First-principles data

AlCd2AgTe4 [No. 121] | r²SCAN with spin-orbit coupling | overall single-axis fraction of the VBM spin texture (r2SCAN) 50 % | conduction-band-edge spin splitting calculated with r²SCAN 0.000 meV | linear-in-k spin-splitting parameter of the conduction band edge from r²SCAN 0.02 eV Å | Rashba contribution to the spin texture at the conduction band edge (r2SCAN) 0.00 % | valley splitting at the valence band maximum (r2SCAN) 0.000 meV
Be4CdTe5 [No. 82] | r²SCAN with spin-orbit coupling | overall single-axis fraction of the VBM spin texture (r2SCAN) 50 % | conduction-band-edge spin splitting calculated with r²SCAN 2 meV | valley splitting at the valence band maximum (r2SCAN) 0.000 meV